Computed values

formula & functional & remark & reaction energy (each species adsorbed separately) [eV] \\
\hline
reaction SiCH3* → CH3* + Si* on Ni/Si-terminated NiSi(010) (axes b < a < c) & RPBE//rev-vdW-DF2 & not checked against measurements & 0.19 \\